Simulation summary

Mo4AuGeC2 (P-6m2, No. 187) by DFT-r2SCAN -> length of lattice vector a 3.130 angstrom, c 12.85 angstrom, density 10.32 g cm⁻³, nearest-neighbor distance averaged over all atoms 2.275 angstrom
KHBr2 (I4/mcm, No. 140), +1.5% shear strain between [001] and [100] by BEEF-vdW -> calculated smallest valence-to-conduction band gap at the same k-point 4.550 eV